Simulation summary

crystal	symmetry	case	functional	density of electronic states g(E) within roughly 0.4 eV on either side of the Fermi level [states/eV per atom]	spin polarization ratio near the Fermi energy [%]	total spin moment per cell [μ_B]	largest single-site spin moment (m_max) [μ_B]
rhombohedral Ni6Pd	R-3m	Co on the Ni site (site 2 of 3), 16.7% Co-doped	DFT (r2SCAN)	1.105	-72.54	5.769	1.943